First-principles data

formula	symmetry	theory	effective mass of electrons [m_e]
barium americate (BaAmO$_3$)	C2/c	r2SCAN	3.50
La$_4$O$_{12}$Ti$_3$	P-1	r2SCAN	12.00
NaBaCrH6	F-43m	r2SCAN	1.70
Se$_3$SnU	P2$_1$/m	r2SCAN+rVV10	3.50
sodium metatantalate (NaTaO$_3$)	Cmcm	r2SCAN	0.50
RbAgCdBr4	P21/m	r2SCAN+rVV10	0.35
BaAg2Te2Se6	P-1	r2SCAN+rVV10	0.54
C$_{16}$H$_{24}$B$_2$P$_2$	P-1	r2SCAN+rVV10	2.50
CsK2CuO2	I4/mmm	r2SCAN	0.89
MoNa$_2$O$_6$Sr$_2$	C2/m	r2SCAN	2.60
Ba$_2$Ge$_2$Se$_5$	Pnma	r2SCAN+rVV10	0.67
CaO$_2$Zn	Pna2$_1$	r2SCAN	0.39
BiO$_3$Sm	C2/m	r2SCAN	0.55
C$_6$H$_{18}$N$_2$O$_6$S$_2$Zn	C2/c	r2SCAN+rVV10	4.30
C$_8$H$_8$N$_6$O$_3$	P-1	r2SCAN+rVV10	4.30
LiMnO$_4$Pb	Imma	r2SCAN+U	0.42
Rb2CdP2O6	R-3m	r2SCAN	0.49
CuF$_6$LiNa$_2$	P2$_1$/c	r2SCAN	32.00
Ag4Bi2O5	Pnna	r2SCAN	1.30
AgGaSTe	I2$_1$2$_1$2$_1$	r2SCAN+rVV10	0.15
AgCl$_4$Hg	P2$_1$/c	r2SCAN+rVV10	2.00
CaMo$_2$O$_7$	P2$_1$	r2SCAN	14.00
C$_7$H$_{11}$N$_3$O$_3$	P-1	r2SCAN+rVV10	4.50
CrLa$_3$O$_{12}$Ti$_3$	P1	r2SCAN+U	1.20
AgPo$_2$Sc	P-3m1	r2SCAN+rVV10	0.67
O$_{12}$P$_3$SnV$_2$	C2	r2SCAN+U	14.00
BeF$_5$MgNa	C2/c	r2SCAN	0.60
BrI$_5$Tl$_6$	C2/m	r2SCAN+rVV10	0.32
CuSb(PO4)2	P21/m	r2SCAN	0.94
Al$_4$SnTe$_7$	Pmn2$_1$	r2SCAN+rVV10	0.91
BaCd2(PO4)2	R-3	r2SCAN	0.50
PrHI2	R3m	r2SCAN+rVV10	0.89